First-principles data

crystal; symmetry; system; theory; remark; result
Si; -; substitutional Te impurity, μ_tot(q = +1) = 1 μB, μ_tot(q = 0) = 0 μB; DD-r²SCAN + one-dimensional multiphonon theory with HSE06 coupling; "from an extrapolated curve; other routes probably dominate; such values missed their lab check badly, and real capture can be far faster"; direct multiphonon capture cross-section at 300 K (electron capture at charge +1) 4.9e-16 cm²
baddeleyite-type HfO2; -; substitutional C impurity at the O site, 4-coordinate O site, mean O–Hf bond length 2.20 Å, spin-only moments 1 μB (charge -1) and 0 μB (charge -2); HSE06 + one-dimensional multiphonon theory; "one charge is never the lowest (negative U); such values missed their lab check badly, and real capture can be far faster"; "direct multiphonon capture cross-section at 300 K (electron capture at charge -1) 1.6e-24 cm²; direct multiphonon capture cross-section at 450 K (electron capture at charge -1) 5.1e-23 cm²; direct multiphonon capture coefficient at 300 K (electron capture at charge -1) 1.5e-17 cm³/s"
AlN; -; substitutional Ge impurity at the N site, μ_tot(q = +3) = 2 μB, μ_tot(q = +2) = 3 μB; r²SCAN + one-dimensional multiphonon theory with HSE06 coupling; "one charge is never the lowest (negative U); a lower electronic state was found; other routes probably dominate; such values missed their lab check badly, and real capture can be far faster"; direct multiphonon capture cross-section at 300 K (electron capture at charge +3) 2.3e-23 cm²
bixbyite In2O3; -; substitutional Cr impurity at the In site, 6-coordinate In site, mean In–O bond length 2.19 Å, spin-only moments 1 μB (charge +2) and 2 μB (charge +1); HSE06 + one-dimensional multiphonon theory; "other routes probably dominate; depends on where the coupling is taken; such values missed their lab check badly, and real capture can be far faster"; "direct multiphonon capture cross-section at 300 K (electron capture at charge +2) 1.1e-17 cm²; direct multiphonon capture cross-section at 150 K (electron capture at charge +2) 9.6e-18 cm²; direct multiphonon capture cross-section at 450 K (electron capture at charge +2) 1.3e-17 cm²; direct multiphonon capture coefficient at 300 K (electron capture at charge +2) 2.7e-10 cm³/s; activation energy of the capture cross-section near 300 K (electron capture at charge +2) 0.01 eV"
zinc blende Si0.5Ge0.5; -; substitutional N impurity at the Si site, chemically ordered alloy, total spin moment of 1 μ_B in the 0 charge state and 0 μ_B in the -1 charge state, with the -1 state in a metastable geometry; DD-r²SCAN + one-dimensional multiphonon theory with HSE06 coupling; "the same atoms are lower as another defect; other routes probably dominate; such values missed their lab check badly, and real capture can be far faster"; direct multiphonon capture cross-section at 300 K (electron capture at charge 0) 1.6e-18 cm²
GaN; -; Ga monovacancy, μ_tot(q = 0) = 3 μB, μ_tot(q = -1) = 2 μB; HSE06 + one-dimensional multiphonon theory; "the spin is unsure; the carrier changes its orbital on the way; from an extrapolated curve; other routes probably dominate; such values missed their lab check badly, and real capture can be far faster"; "direct multiphonon capture cross-section at 300 K (electron capture at charge 0) 1.3e-22 cm²; direct multiphonon capture cross-section at 150 K (electron capture at charge 0) 1.7e-23 cm²; direct multiphonon capture cross-section at 450 K (electron capture at charge 0) 8.7e-22 cm²; direct multiphonon capture coefficient at 300 K (electron capture at charge 0) 3.4e-15 cm³/s; activation energy of the capture cross-section near 300 K (electron capture at charge 0) 0.11 eV; direct multiphonon capture cross-section at 300 K (hole capture at charge -1) 7.1e-19 cm²"
baddeleyite (ZrO2); -; substitutional Rh impurity at the Zr site, μ_tot(q = +2) = 3 μB, μ_tot(q = +1) = 2 μB; HISS + one-dimensional multiphonon theory with HSE06 coupling; "the same atoms are lower as another defect; the carrier changes its orbital on the way; the host also self-traps holes; other routes probably dominate; such values missed their lab check badly, and real capture can be far faster"; direct multiphonon capture cross-section at 300 K (hole capture at charge +1) 5.4e-20 cm²
InGaZnO4; P2/m, No. 10; interstitial O, no cation disorder, net spin moment per supercell 1 μB in charge state -1 and 0 μB in charge state -2; r²SCAN + one-dimensional multiphonon theory with HSE06 coupling; "one charge is never the lowest (negative U); from an extrapolated curve; other routes probably dominate; such values missed their lab check badly, and real capture can be far faster"; direct multiphonon capture cross-section at 300 K (hole capture at charge -2) 2.2e-15 cm²
4H-SiC; -; B-vacancy pair (B_Si–V_Si), both defect sites at hexagonal (h) Si positions, net magnetization 1 μB in charge state 0 and 0 μB in charge state -1; HSE06 + one-dimensional multiphonon theory; "the same atoms are lower as another defect; may be a broken-symmetry spin state; the spin is unsure; from an extrapolated curve; other routes probably dominate; near or past the s-wave limit, so it only shows fast capture; such values missed their lab check badly, and real capture can be far faster"; "direct multiphonon capture cross-section at 300 K (hole capture at charge -1) 3.1e-15 cm²; direct multiphonon capture cross-section at 150 K (hole capture at charge -1) 5e-15 cm²; direct multiphonon capture cross-section at 450 K (hole capture at charge -1) 3e-15 cm²; direct multiphonon capture coefficient at 300 K (hole capture at charge -1) 2.9e-08 cm³/s; activation energy of the capture cross-section near 300 K (hole capture at charge -1) -0.01 eV"
alpha-quartz SiO2; P3_221, No. 154; substitutional Pd impurity at the Si site, μ_tot(q = +1) = 1 μB, μ_tot(q = 0) = 2 μB; r²SCAN + one-dimensional multiphonon theory with HSE06 coupling; "the spin is unsure; a lower state was found; from an extrapolated curve; such values missed their lab check badly, and real capture can be far faster"; direct multiphonon capture cross-section at 300 K (hole capture at charge 0) 3.4e-16 cm²
β-Si3N4; P6_3/m, No. 176; substitutional As impurity at the Si site, total magnetic moment 1 μB for q = 0 and 0 μB for q = -1, metastable configuration at q = -1; DD-r²SCAN + one-dimensional multiphonon theory with HSE06 coupling; "one charge is never the lowest (negative U); one vibration describes it poorly; depends on where the coupling is taken; such values missed their lab check badly, and real capture can be far faster"; direct multiphonon capture cross-section at 300 K (electron capture at charge 0) 4.8e-19 cm²
β-Ga2O3; C2/m, No. 12; substitutional C impurity at the O site, O site with 4 Ga ligands, mean bond length 2.01 Å, net spin moment 1 μB when the charge is -1 and 0 μB when it is -2, metastable geometry at charge -1; HSE06 + one-dimensional multiphonon theory; "other routes probably dominate; such values missed their lab check badly, and real capture can be far faster"; "direct multiphonon capture cross-section at 300 K (electron capture at charge -1) 7.7e-21 cm²; direct multiphonon capture cross-section at 150 K (electron capture at charge -1) 3.2e-21 cm²; direct multiphonon capture cross-section at 450 K (electron capture at charge -1) 1.1e-20 cm²; direct multiphonon capture coefficient at 300 K (electron capture at charge -1) 1.7e-13 cm³/s; activation energy of the capture cross-section near 300 K (electron capture at charge -1) 0.02 eV"
α-Al2O3; -; substitutional Cr impurity at the Al site, μ_tot(q = 0) = 3 μB, μ_tot(q = -1) = 4 μB; r²SCAN + one-dimensional multiphonon theory with HSE06 coupling; "from an extrapolated curve; such values missed their lab check badly, and real capture can be far faster"; direct multiphonon capture cross-section at 300 K (electron capture at charge 0) 1.1e-15 cm²
GaP; -; substitutional Au impurity at the Ga site, μ_tot(q = +1) = 3 μB, μ_tot(q = 0) = 2 μB; HISS + one-dimensional multiphonon theory with HSE06 coupling; "the spin is unsure; such values missed their lab check badly, and real capture can be far faster"; direct multiphonon capture cross-section at 300 K (hole capture at charge 0) 3e-14 cm²
C; Fd-3m, No. 227; substitutional Al impurity, μ_tot(q = 0) = 1 μB, μ_tot(q = -1) = 0 μB; r²SCAN + one-dimensional multiphonon theory with HSE06 coupling; "the carrier changes its orbital on the way; from an extrapolated curve; other routes probably dominate; such values missed their lab check badly, and real capture can be far faster"; direct multiphonon capture cross-section at 300 K (hole capture at charge -1) 3.5e-15 cm²